Calculations on hcp Ru (10$\bar{1}$3)[1$\bar{2}$10] symmetric tilt grain boundary containing Ni (substituting on the most open Ru site, one solute atom per 0.67 nm²) with r2SCAN (remark: this method missed its lab check) yield a segregation energy relative to a substitutional site in bulk Ru (negative = favorable segregation) of -0.04 eV.